DFT results

Q: What does r²SCAN+rVV10 give for polar orthorhombic (Pca21) ZrO2 with Al on 12.5% of the cation sites and compensating vacancies on 3.12% of the O sites (clamped to the polar phase's (001) plane at +2% biaxial strain, in its own lowest orientation, one quasi-random Zr28Al4O62 cell) (remark: not checked against measurements; the best-oriented polar phase is strongly distorted)?
A: The relative phase energy with the monoclinic film taken as zero is 25.3 meV per formula unit.